MgZnO2 (Imma) | HSE06 | net magnetic moment μ 0.00 Bohr magnetons per atom